DFT results

Task: estimate the r2SCAN meta-GGA result for CsNb3O10Ra2 (space group P4/mmm).
Answer: hole mass (in the ab plane) 1.8 m_e

Task: estimate the r2SCAN meta-GGA result for GaMn3Pt4 (space group I4/mmm).
Answer: plasma frequency 3.91 eV, rms Fermi velocity 6.52 ×10⁵ m/s, resistivity times mean free path 22.2 ×10⁻¹⁶ Ω m², lowest plasma frequency 3.66 eV, highest plasma frequency 4.38 eV and resistivity times mean free path along best axis 17.9 ×10⁻¹⁶ Ω m²

Task: estimate the r2SCAN meta-GGA result for thiospinel FeS4Sc2.
Answer: field gradient Vzz (S) 3.55 ×10²¹ V/m², field gradient's asymmetry (S) 0.18, quadrupole coupling size (S) 5.96 MHz and highest NQR line (S) 3.00 MHz

Task: estimate the r²SCAN+U result for SrLaMo2O8 (space group I-4).
Answer: volume 14.4 Å³/atom

Task: estimate the r2SCAN meta-GGA result for Ga2O5Ti (space group Cmcm).
Answer: electron density of states mass 1.7 m_e, effective density of conduction states at 300 K 5.6e+19 per cm³, distance to the next conduction band 0.22 eV, hole mass 1.5 m_e, hole density of states mass 4.0 m_e and effective density of valence states at 300 K 2e+20 per cm³

Task: estimate the r2SCAN meta-GGA result for TaBe (space group Cmcm).
Answer: field gradient Vzz (Ta) -4.60 ×10²¹ V/m², field gradient's asymmetry (Ta) 0.17, quadrupole coupling size (Ta) 352 MHz, highest NQR line (Ta) 75.3 MHz, field gradient Vzz (Be) -0.08 ×10²¹ V/m² and field gradient's asymmetry (Be) 0.30

Q: What does r²SCAN+rVV10 give for I2PPa2 (space group P-3m1)?
A: The absorption of a small sphere in water (400 to 700 nm) is 12 μm²/μm³ and the absorption of a small sphere in water (700 to 1350 nm) is 9.8 μm²/μm³.

Task: estimate the r²SCAN+rVV10 result for C6H4BaN2O5 (space group P-1).
Answer: energy of formation -0.68 eV/atom